Crystal & Symmetry & Case & Method & Remark & Result & observed \\
\hline
TaReB & Ima2 & (101) surface & r²SCAN & - & E$_{surf}$ 3.21 J/m2 & - \\
NiGe(BO$_3$)$_2$ & R-3 & temperature: 300 & r²SCAN+U & - & four-phonon scattering fraction for heat-carrying modes at room temperature from the Boltzmann transport equation with r2SCAN+U 3.1 %; MFP above which phonons contribute half of κ$_L$ at room temperature from the Boltzmann transport equation with r²SCAN+U 57.7 nm; enhancement of lattice thermal conductivity by isotopic purification at room temperature (r2SCAN+U) 3.6 % & - \\
FeIr$_2$ & Immm & - & Meep, on r²SCAN & - & contrast of the reticle's dense line/space pattern 93.0 %; reticle-induced offset in best focus between two pitches 12.9 nm & - \\
Ir$_2$B$_3$ & P6$_3$/mmc & (20-21)-oriented surface & r²SCAN & - & E$_{surf}$ 1.88 J/m2 & - \\
CaRh$_2$As$_2$ & I4/mmm & (103)-oriented surface & r²SCAN & - & workfunction 3.97 eV & - \\
InAl4N5 & Pna21 & - & Boltzmann equation in the hybrid HSE06 & - & HSE06 BTE fraction of phonon thermal conductivity arising from intermode tunneling at room temperature 1.00 %; HSE06-BTE average phonon linewidth normalized by frequency at room temperature 0.30 %; HSE06-BTE ⟨κ$_l$⟩ at room temperature 64.12 W/m-K; directionally averaged HSE06 κ$_L$ at room temperature with 20 nm grains 7.5 W/m-K & - \\
InGa$_2$P$_3$ & P3m1 & - & r²SCAN+rVV10 & - & bulk modulus K 81 GPa & - \\
Cs2WSe2S2 & Pnma & - & HSE06 & - & computed VBM–CBM gap 2.51 eV & - \\
monoclinic Co$_4$Al$_{13}$ & C2/m & (11-1)-oriented surface, no spin & r²SCAN & - & workfunction 4.19 eV & - \\
Cd$_3$Sb$_2$O$_8$ & P-1 & - & r²SCAN & - & formation energy -1.44 eV/atom & - \\
BaZn$_3$O$_4$ & Cmc2$_1$ & - & HSEsol & - & formation energy -1.85 eV/atom & - \\
SbBr$_3$ & R-3c & - & r²SCAN & - & ρ$_{calc}$ 4.53 g cm⁻³; E$_{coh}$ per atom 2.25 eV/atom & SbBr3 (phase not stated): density = 4.35 g/cm³ (298 K), cohesive energy = 2.25 eV per atom (heats of formation) \\
HoHg$_3$ & P6$_3$/mmc & - & r²SCAN, with independent particles & - & k$_{film}$(248 nm) 2.11; refractive index n of the film at 248 nm 1.25 & - \\
ThRu4As10P2 & Pmmm & - & r²SCAN & - & net spin moment 0.00 μB per atom & - \\
KCu3S2 & R-3m & - & r²SCAN+rVV10 & - & bulk modulus K 23 GPa & - \\
ScZr$_3$Te$_4$ & P-3m1 & (10-14)-oriented surface & r²SCAN+rVV10 & - & workfunction 3.62 eV & - \\
spinel MgGa$_2$O$_4$ & - & (100)-oriented surface & r²SCAN & may be polar & E$_{surf}$ 2.09 J/m2 & - \\
Ge$_2$ON$_2$ & Cmc2$_1$ & - & HSE06 & - & computed VBM–CBM gap 4.45 eV & - \\
LiCoCu2 & P-6m2 & - & r²SCAN & - & formation energy 0.10 eV/atom & - \\
Ta$_2$IrAl$_3$ & P6$_3$/mmc & (11-20)-oriented surface & r²SCAN & - & workfunction 4.04 eV & - \\
Y$_2$ThRu$_6$ & C2/c & - & r²SCAN & - & elastic shear modulus 34 GPa; Young's modulus (Y) 96 GPa & - \\
BiIn$_2$S$_4$ & P4/nnc & - & HSE06 & - & computed VBM–CBM gap 2.70 eV & - \\
Sr3PbO4 & I-43m & - & r²SCAN & - & hole effective mass in the heaviest direction 0.30 m_e; energy separation to the next band at the valence band maximum 1.62 eV; minimum energy spacing between the highest and second-highest valence bands near the band edge 1.47 eV; splitting between the spin-up and spin-down valence band maxima 0.00 eV & - \\
rhombohedral MgNd3PbSb3O14 & R-3m, rhombohedral & temperature: 300 & r²SCAN & - & max. principal κ$_L$ (300 K, BTE, r2SCAN) 2.78 W/m-K; average lattice thermal conductivity κ$_L$ at room temperature without isotope scattering (Boltzmann transport equation, r2SCAN) 2.74 W/m-K; τ$_{4ph}$⁻¹/τ$_{tot}$⁻¹ for heat-carrying modes (r2SCAN-BTE, T = 300 K) 12.0 %; Λ$_{50}$ at room temperature (phonon BTE, r2SCAN) 14.0 nm; κ$_{lat}$ along the a axis at room temperature from the phonon Boltzmann equation in r2SCAN 2.78 W/m-K; κ$_L$ along b at room temperature (r2SCAN, phonon BTE) 2.78 W/m-K & - \\
HgInPSe & R3m & - & r²SCAN+rVV10 & - & ρ$_{calc}$ 6.54 g cm⁻³; decomposition energy (negative if stable) 29 meV/atom; E$_{coh}$ per atom 2.72 eV/atom & - \\
BiP & C2/m & - & PBEsol & - & ρ$_{calc}$ 7.12 g cm⁻³; decomposition energy (negative if stable) 74 meV/atom; total DOS at the Fermi energy 0.29 per eV per atom & - \\
CsAuSiTe$_3$ & P2$_1$3 & temperature: 300 & r²SCAN+rVV10 & - & max. principal κ$_L$ (300 K, BTE, r2SCAN) 0.21 W/m-K; average lattice thermal conductivity κ$_L$ at room temperature without isotope scattering (Boltzmann transport equation, r2SCAN) 0.21 W/m-K; τ$_{4ph}$⁻¹/τ$_{tot}$⁻¹ for heat-carrying modes (r2SCAN-BTE, T = 300 K) 8.3 %; Λ$_{50}$ at room temperature (phonon BTE, r2SCAN) 20.0 nm; κ$_{lat}$ along the a axis at room temperature from the phonon Boltzmann equation in r2SCAN 0.21 W/m-K; κ$_L$ along b at room temperature (r2SCAN, phonon BTE) 0.21 W/m-K & - \\
AlOs$_2$O$_6$ & P4$_2$/mnm & - & r²SCAN & - & net spin moment 0.08 μB per atom & - \\
Bi$_4$In$_8$Ga$_4$O$_{21}$ & Cm & (001)-oriented surface & PBEsol & - & E$_{surf}$ 0.55 J/m2 & - \\
MgBe$_3$Se$_4$ & P-4m2 & - & HSE06 & - & net spin moment 0.00 μB per atom & - \\
Sc$_2$Ti$_3$Sn$_3$ & P6$_3$/mcm & - & r²SCAN, from the Fermi surface & - & average plasma frequency 1.31 eV & - \\
Te8S & C2 & temperature: 300, bands: hse06, carriers: electrons, doping: 19 & phonons at Γ and the response to a field (r²SCAN+rVV10) & - & static dielectric constant used in AMSET 33.2; polar phonon effective energy ħω_eff 13 meV & - \\